First-principles data

Within SG4, TiTaCu2 in P2/m is found to have a density of states within about 0.2 eV of the Fermi level of 0.765 states/eV per atom and a mean Fermi velocity of 3.951 10⁵ m/s.